Simulation summary

Ga replacing Zr (Ga(Zr)) in O4 Si1 Zr1 (I4_1/amd) (with the pure elements as reservoirs) was studied in HSE (remark: a hybrid suits this metal reservoir poorly; not checked against measurements), where its formation energy with Fermi level in mid gap equals 7.12 eV, its most stable charge with Fermi level in mid gap equals -1 e, its formation energy with Fermi level at valence band top (charge +1) equals 8.50 eV, its formation energy with Fermi level at valence band top (charge -1) equals 10.35 eV and its formation energy with Fermi level at valence band top (charge -3) equals 22.41 eV. Within r²SCAN, an ordered substitutional alloy with Cd occupying 1/8 of the Al sites in Al1 N1 (P6_3mc) (wurtzite structure, neutral Al7CdN8 cell of symmetry P3m1, in tension along [0001], other stresses relaxed) is found to have a shortest Al-N distance (among the unstrained crystal's neighbours, at the highest stress) of 1.87 Å, a longest Al-N distance (among the unstrained crystal's neighbours, at the highest stress) of 2.49 Å, a shortest Cd-N distance (among the unstrained crystal's neighbours, at the highest stress) of 2.24 Å and a longest Cd-N distance (among the unstrained crystal's neighbours, at the highest stress) of 2.26 Å.